{"compound": "Tl₄O₃", "space_group": "P2₁/m", "system": "hole transport", "method": "r2SCAN + SOC", "remark": "The undoped crystal's own electrons and holes change the coefficient by 10 μV/K or more up to 10¹⁹ per cm³ at 900 K, and the second set's often at heavier doping and lower temperature too. Those values hang on the gap, and on giving electrons and holes the same relaxation time. r2SCAN usually makes a gap too narrow. HSE06 gives these bands a gap of 1.19 eV", "Seebeck coefficient at 900 K (doping 1e+18 per cm³) [μV/K]": 201, "Seebeck coefficient at 900 K (doping 1e+19 per cm³) [μV/K]": 498, "Seebeck coefficient at 900 K (doping 1e+20 per cm³) [μV/K]": 315, "Seebeck coefficient at 900 K (doping 1e+21 per cm³) [μV/K]": 146}
{"compound": "CaMgIn₄S₈", "space_group": "R3m", "system": "conduction-band electrons", "method": "HSE06 + SOC", "Seebeck coefficient at 900 K (doping 1e+18 per cm³) [μV/K]": -398, "Seebeck coefficient at 900 K (doping 1e+19 per cm³) [μV/K]": -209, "Seebeck coefficient at 900 K (doping 1e+20 per cm³) [μV/K]": -72}
{"compound": "LuBiO₄", "space_group": "P2/c", "system": "conduction-band electrons", "method": "r2SCAN + SOC", "remark": "The undoped crystal's own electrons and holes change the coefficient by 10 μV/K or more up to 10¹⁸ per cm³ at 900 K, and the second set's often at heavier doping and lower temperature too. Those values hang on the gap, and on giving electrons and holes the same relaxation time. r2SCAN usually makes a gap too narrow. HSE06 gives these bands a gap of 2.06 eV", "Seebeck coefficient at 900 K (doping 1e+18 per cm³) [μV/K]": -454, "Seebeck coefficient at 900 K (doping 1e+19 per cm³) [μV/K]": -305, "Seebeck coefficient at 900 K (doping 1e+20 per cm³) [μV/K]": -135}
{"compound": "Hg₂OCl", "space_group": "C2/c", "system": "hole transport", "method": "HSE06 + SOC", "Seebeck coefficient at 900 K (doping 1e+18 per cm³) [μV/K]": 736, "Seebeck coefficient at 900 K (doping 1e+19 per cm³) [μV/K]": 538, "Seebeck coefficient at 900 K (doping 1e+20 per cm³) [μV/K]": 341, "Seebeck coefficient at 900 K (doping 1e+21 per cm³) [μV/K]": 151}
{"compound": "Ba3WO6", "space_group": "Fm-3m", "system": "electrons", "method": "r2SCAN + SOC", "Seebeck coefficient at 900 K (doping 1e+18 per cm³) [μV/K]": -711, "Seebeck coefficient at 900 K (doping 1e+19 per cm³) [μV/K]": -513, "Seebeck coefficient at 900 K (doping 1e+20 per cm³) [μV/K]": -317, "Seebeck coefficient at 900 K (doping 1e+21 per cm³) [μV/K]": -138}
{"compound": "La₂SnO₅", "space_group": "Pnma", "system": "hole transport", "method": "HSE06 + SOC", "remark": "The holes are so heavy that they may hop rather than move in bands, which the calculation assumes", "Seebeck coefficient at 900 K (doping 1e+18 per cm³) [μV/K]": 844, "Seebeck coefficient at 900 K (doping 1e+19 per cm³) [μV/K]": 646, "Seebeck coefficient at 900 K (doping 1e+20 per cm³) [μV/K]": 448, "Seebeck coefficient at 900 K (doping 1e+21 per cm³) [μV/K]": 250}
{"compound": "Lu2WO6", "space_group": "P2/c", "system": "holes", "method": "r2SCAN + SOC", "remark": "The holes are so heavy that they may hop rather than move in bands, which the calculation assumes", "Seebeck coefficient at 900 K (doping 1e+18 per cm³) [μV/K]": 874, "Seebeck coefficient at 900 K (doping 1e+19 per cm³) [μV/K]": 676, "Seebeck coefficient at 900 K (doping 1e+20 per cm³) [μV/K]": 477, "Seebeck coefficient at 900 K (doping 1e+21 per cm³) [μV/K]": 279}
{"compound": "Na₂CdSnS₄", "space_group": "I4̄", "system": "hole transport", "method": "HSE06 + SOC", "Seebeck coefficient at 900 K (doping 1e+18 per cm³) [μV/K]": 704, "Seebeck coefficient at 900 K (doping 1e+19 per cm³) [μV/K]": 506, "Seebeck coefficient at 900 K (doping 1e+20 per cm³) [μV/K]": 314, "Seebeck coefficient at 900 K (doping 1e+21 per cm³) [μV/K]": 148}
{"compound": "Zr₃SnO₈", "space_group": "I4̄2m", "system": "conduction-band electrons", "method": "HSE06 + SOC", "Seebeck coefficient at 900 K (doping 1e+18 per cm³) [μV/K]": -750, "Seebeck coefficient at 900 K (doping 1e+19 per cm³) [μV/K]": -552, "Seebeck coefficient at 900 K (doping 1e+20 per cm³) [μV/K]": -358, "Seebeck coefficient at 900 K (doping 1e+21 per cm³) [μV/K]": -185}
{"compound": "high-temperature clinoenstatite (MgSiO₃)", "space_group": "C2/c", "system": "hole transport", "method": "r2SCAN + SOC", "Seebeck coefficient at 900 K (doping 1e+18 per cm³) [μV/K]": 780, "Seebeck coefficient at 900 K (doping 1e+19 per cm³) [μV/K]": 582, "Seebeck coefficient at 900 K (doping 1e+20 per cm³) [μV/K]": 383, "Seebeck coefficient at 900 K (doping 1e+21 per cm³) [μV/K]": 185}
{"compound": "Sc₂SnTe₄", "space_group": "C2/m", "system": "conduction-band electrons", "method": "r2SCAN + SOC", "remark": "The undoped crystal's own electrons and holes change the coefficient by 10 μV/K or more up to 10¹⁹ per cm³ at 300 K, up to 10²⁰ at 600 K and up to 10²⁰ at 900 K, and the second set's often at heavier doping and lower temperature too. Those values hang on the gap, and on giving electrons and holes the same relaxation time. r2SCAN usually makes a gap too narrow. HSE06 gives these bands a gap of 0.27 eV", "Seebeck coefficient at 900 K (doping 1e+18 per cm³) [μV/K]": -46, "Seebeck coefficient at 900 K (doping 1e+19 per cm³) [μV/K]": -59, "Seebeck coefficient at 900 K (doping 1e+20 per cm³) [μV/K]": -142, "Seebeck coefficient at 900 K (doping 1e+21 per cm³) [μV/K]": -102}
{"compound": "NaAlSi₃O₈", "space_group": "P1̄", "system": "hole transport", "method": "HSE06 + SOC", "remark": "The holes are so heavy that they may hop rather than move in bands, which the calculation assumes", "Seebeck coefficient at 900 K (doping 1e+18 per cm³) [μV/K]": 812, "Seebeck coefficient at 900 K (doping 1e+19 per cm³) [μV/K]": 614, "Seebeck coefficient at 900 K (doping 1e+20 per cm³) [μV/K]": 415, "Seebeck coefficient at 900 K (doping 1e+21 per cm³) [μV/K]": 215}
{"compound": "K2Sn(OH)6", "space_group": "R-3", "system": "holes", "method": "HSE06 + SOC", "remark": "The holes are so heavy that they may hop rather than move in bands, which the calculation assumes", "Seebeck coefficient at 900 K (doping 1e+18 per cm³) [μV/K]": 868, "Seebeck coefficient at 900 K (doping 1e+19 per cm³) [μV/K]": 669, "Seebeck coefficient at 900 K (doping 1e+20 per cm³) [μV/K]": 471, "Seebeck coefficient at 900 K (doping 1e+21 per cm³) [μV/K]": 272}
{"compound": "HP2-SiS₂", "system": "hole transport", "method": "r2SCAN + SOC", "Seebeck coefficient at 900 K (doping 1e+18 per cm³) [μV/K]": 801, "Seebeck coefficient at 900 K (doping 1e+19 per cm³) [μV/K]": 603, "Seebeck coefficient at 900 K (doping 1e+20 per cm³) [μV/K]": 405, "Seebeck coefficient at 900 K (doping 1e+21 per cm³) [μV/K]": 210}
{"compound": "BaSi", "space_group": "Cmcm", "system": "hole transport", "method": "HSE06 + SOC", "Seebeck coefficient at 900 K (doping 1e+18 per cm³) [μV/K]": -4, "Seebeck coefficient at 900 K (doping 1e+19 per cm³) [μV/K]": -4, "Seebeck coefficient at 900 K (doping 1e+20 per cm³) [μV/K]": 0, "Seebeck coefficient at 900 K (doping 1e+21 per cm³) [μV/K]": 23}
{"compound": "pyrochlore Lu₂Ti₂O₇", "space_group": "Fd3̄m", "system": "conduction-band electrons", "method": "r2SCAN + SOC", "Seebeck coefficient at 900 K (doping 1e+18 per cm³) [μV/K]": -790, "Seebeck coefficient at 900 K (doping 1e+19 per cm³) [μV/K]": -592, "Seebeck coefficient at 900 K (doping 1e+20 per cm³) [μV/K]": -397, "Seebeck coefficient at 900 K (doping 1e+21 per cm³) [μV/K]": -222}
{"compound": "Sn₂(PO₄)Cl", "space_group": "Ama2", "system": "conduction-band electrons", "method": "r2SCAN + SOC", "Seebeck coefficient at 900 K (doping 1e+18 per cm³) [μV/K]": -677, "Seebeck coefficient at 900 K (doping 1e+19 per cm³) [μV/K]": -479, "Seebeck coefficient at 900 K (doping 1e+20 per cm³) [μV/K]": -285, "Seebeck coefficient at 900 K (doping 1e+21 per cm³) [μV/K]": -111}
{"compound": "half-Heusler HfIrBi", "space_group": "F-43m", "system": "electrons", "method": "HSE06 + SOC", "Seebeck coefficient at 900 K (doping 1e+18 per cm³) [μV/K]": -38, "Seebeck coefficient at 900 K (doping 1e+19 per cm³) [μV/K]": -74, "Seebeck coefficient at 900 K (doping 1e+20 per cm³) [μV/K]": -81}
{"compound": "orthorhombic Ca₂Si", "system": "hole transport", "method": "HSE06 + SOC", "Seebeck coefficient at 900 K (doping 1e+18 per cm³) [μV/K]": 143, "Seebeck coefficient at 900 K (doping 1e+19 per cm³) [μV/K]": 389, "Seebeck coefficient at 900 K (doping 1e+20 per cm³) [μV/K]": 214, "Seebeck coefficient at 900 K (doping 1e+21 per cm³) [μV/K]": 80}
{"compound": "MoS2", "space_group": "P-6m2", "system": "holes", "method": "r2SCAN + SOC", "Seebeck coefficient at 900 K (doping 1e+18 per cm³) [μV/K]": 639, "Seebeck coefficient at 900 K (doping 1e+19 per cm³) [μV/K]": 449, "Seebeck coefficient at 900 K (doping 1e+20 per cm³) [μV/K]": 257, "Seebeck coefficient at 900 K (doping 1e+21 per cm³) [μV/K]": 112}
{"compound": "foordite SnNb₂O₆", "system": "hole transport", "method": "r2SCAN + SOC", "Seebeck coefficient at 900 K (doping 1e+18 per cm³) [μV/K]": 681, "Seebeck coefficient at 900 K (doping 1e+19 per cm³) [μV/K]": 483, "Seebeck coefficient at 900 K (doping 1e+20 per cm³) [μV/K]": 287, "Seebeck coefficient at 900 K (doping 1e+21 per cm³) [μV/K]": 106}
{"compound": "WP₂", "space_group": "Cmc2₁", "system": "conduction-band electrons", "method": "HSE06 + SOC", "Seebeck coefficient at 900 K (doping 1e+18 per cm³) [μV/K]": 1, "Seebeck coefficient at 900 K (doping 1e+19 per cm³) [μV/K]": 1, "Seebeck coefficient at 900 K (doping 1e+20 per cm³) [μV/K]": 0, "Seebeck coefficient at 900 K (doping 1e+21 per cm³) [μV/K]": -12}
{"compound": "BaPdO₃", "space_group": "P6₃mc", "system": "hole transport", "method": "r2SCAN + SOC", "Seebeck coefficient at 900 K (doping 1e+18 per cm³) [μV/K]": 846, "Seebeck coefficient at 900 K (doping 1e+19 per cm³) [μV/K]": 647, "Seebeck coefficient at 900 K (doping 1e+20 per cm³) [μV/K]": 449, "Seebeck coefficient at 900 K (doping 1e+21 per cm³) [μV/K]": 250}
{"compound": "AgSc(CO₃)₂", "space_group": "C2/c", "system": "hole transport", "method": "HSE06 + SOC", "remark": "The holes are so heavy that they may hop rather than move in bands, which the calculation assumes", "Seebeck coefficient at 900 K (doping 1e+18 per cm³) [μV/K]": 840, "Seebeck coefficient at 900 K (doping 1e+19 per cm³) [μV/K]": 642, "Seebeck coefficient at 900 K (doping 1e+20 per cm³) [μV/K]": 443, "Seebeck coefficient at 900 K (doping 1e+21 per cm³) [μV/K]": 243}